Formula, Symmetry, System, Method, Remark, Formation energy [eV/atom]
ordered Ni3Te0.5Se3.5, "Cm, #8", -, rVV10, -, -0.19
Hg3KRb2Sb2, "R-3m, #166", -, r2SCAN, -, -0.20
MnCo4Pt, P2/m, -, PBEsol, -, 0.02
AgF6NiRb2, "Fm-3m, #225", -, LAK, doubtful: it includes the strain energy of another functional's geometry, -2.56
SnSc2Te4, R-3m, -, vdW-DF-cx, -, -0.38
SeSiZn, "P3m1, #156", -, PBEsol, -, 0.03
La4PdPtZn2, "Pmm2, #25", -, HSE06, -, -0.70
Si3Zr, "Pm-3m, #221", -, r2SCAN, -, -0.05
InTe2, "Pa-3, #205", -, rVV10, -, -0.12
O7SSn4, "R3, #146", -, r2SCAN, -, -1.46
C4CrHfZr2, "P-1, #2", P-1 order, r2SCAN, -, -0.69
CdSb2Sn, "Amm2, #38", -, r2SCAN, -, -0.04